A nearest-neighbor Mo_In–Si_In pair in cubic diindium trioxide (charge +2, spin 1, on the In site with 6 O at a mean 2.19 Å and the In site with 6 O at a mean 2.19 Å, about C1 symmetry) was studied in PBEsol on HSE06 geometries, where its total spin-up minus spin-down population of the In atoms equals 0.24 electrons, its total spin-up minus spin-down population of the Mo atoms equals 1.17 electrons, its total spin-up minus spin-down population of the O atoms equals 0.58 electrons and its total spin-up minus spin-down population of the Si atoms equals 0.00 electrons.
A nearest-neighbor N_P–V_P pair in InP (indium monophosphide) (charge 0, spin 1/2, about C1 symmetry) was studied in PBEsol on HSE06 geometries (remark: this charge is never the stable one), where its total spin-up minus spin-down population of the In atoms equals 0.55 electrons, its total spin-up minus spin-down population of the N atoms equals 0.09 electrons and its total spin-up minus spin-down population of the P atoms equals 0.36 electrons.
Within DD-PBE0 on HSE06 geometries, a nearest-neighbor In_Sn–In_Sn pair in rutile tin(IV) oxide (charge +1, spin 3/2, about C1 symmetry) (remark: a lower, rearranged state exists; a state with opposed spins is lower; the ground state is unsure) is found to have a total spin-up minus spin-down population of the In atoms of -0.02 electrons, a total spin-up minus spin-down population of the O atoms of 3.06 electrons and a total spin-up minus spin-down population of the Sn atoms of -0.04 electrons.